Computed values

- YHfRh2 (P4/mmm): r2SCAN number of electrons in occupied 4d states per Y atom 2.1, mean energy of the filled yttrium 4d states measured from the Fermi level -3.08 eV, number of electrons in occupied 5d states per Hf atom 2.7, mean energy of the filled hafnium 5d states measured from the Fermi level -2.92 eV, number of electrons in occupied 4d states per Rh atom 8.3, mean energy of the filled rhodium 4d states measured from the Fermi level -2.98 eV
- ScTiNiIr (F-43m): r2SCAN number of electrons in occupied 3d states per Sc atom 2.0, mean energy of the filled scandium 3d states measured from the Fermi level -2.98 eV, number of electrons in occupied 3d states per Ti atom 2.8, mean energy of the filled titanium 3d states measured from the Fermi level -2.56 eV, number of electrons in occupied 3d states per Ni atom 8.8, mean energy of the filled nickel 3d states measured from the Fermi level -2.37 eV
- cubic HfTiMnCo (No. 216): r2SCAN number of electrons in occupied 5d states per Hf atom 3.3, mean energy of the filled hafnium 5d states measured from the Fermi level -2.42 eV, number of electrons in occupied 3d states per Ti atom 2.9, mean energy of the filled titanium 3d states measured from the Fermi level -1.96 eV, number of electrons in occupied 3d states per Mn atom 6.1, mean energy of the filled manganese 3d states measured from the Fermi level -1.31 eV
- ScRh2Sn (I4/mmm): r2SCAN number of electrons in occupied 3d states per Sc atom 1.8, mean energy of the filled scandium 3d states measured from the Fermi level -2.84 eV, number of electrons in occupied 4d states per Rh atom 8.5, mean energy of the filled rhodium 4d states measured from the Fermi level -2.86 eV, number of electrons in occupied 5s states per Sn atom 1.3, mean energy of the filled tin 5s states measured from the Fermi level -8.73 eV